Simulation summary

* trigonal Mo$_{2}$NbReS$_{8}$ (P3m1): HSE06 calculated E$_g$ 0.00 eV
* ordered GaP$_{0.25}$As$_{0.25}$Sb$_{0.5}$ (Cm), under biaxial strain of +1.6% in the (001) plane: HSE06 calculated E$_g$ 0.96 eV
* W$_2$MoO$_9$ (Cmmm), under biaxial strain of +2.4% in the (001) plane: HSE06@PBE calculated E$_g$ 1.83 eV
* SrPbHfTiO$_6$ (I$\bar{4}$): LAK calculated E$_g$ 3.17 eV
* ordered Mg$_{0.5}$Zn$_{0.5}$O (Cm): HSE06@PBE calculated E$_g$ 3.58 eV; vs experiment: Mg0.5Zn0.5O (alloy): band gap 4.5 eV (film, metastable solid solution)
* SnCd$_5$O$_6$ (P31m): PBE+U calculated E$_g$ 0.00 eV
* Ga$_3$Al$_3$As$_2$PSb$_3$ (P31m), P31m configuration, 33% heteroatomic pairs: SCAN calculated E$_g$ 0.44 eV
* GaAs: HSE06 calculated E$_g$ 0.92 eV; vs experiment: band gap 1.42 eV (298 K, direct)
* 1T-HfSe2 (P-3m1): B3LYP calculated E$_g$ 1.73 eV; vs experiment: band gap 1.1 eV
* rhombohedral perovskite BiAlO$_3$, 2.5 GPa, relaxed from the P1 structure: RPBE calculated E$_g$ 2.86 eV
* ZrMo$_3$C$_2$N$_2$ (P$\bar{3}$m1): PBEsol calculated E$_g$ 0.00 eV
* Sr$_{2}$HfPbO$_{6}$ (I4/m), on the lattice of Sr2HfRuO6: AM05 calculated E$_g$ 2.92 eV
* Sr$_2$GaTaO$_6$ (C2/m), at the lattice parameters of Sr$_2$InTaO$_6$: WC calculated E$_g$ 3.38 eV
* ordered Ge$_{0.5}$Si$_{0.5}$C (P$\bar{6}$m2): r2SCAN+D3(BJ) calculated E$_g$ 1.80 eV
* YSc$_2$BN$_4$ (I4/mmm): PBEsol calculated E$_g$ 0.00 eV
* rhombohedral WS$_2$, under biaxial strain of -2.4% in the (0001) plane: MS2 calculated E$_g$ 1.09 eV; vs experiment: unstrained WS2 (3R, R3m): optical gap 2.07 eV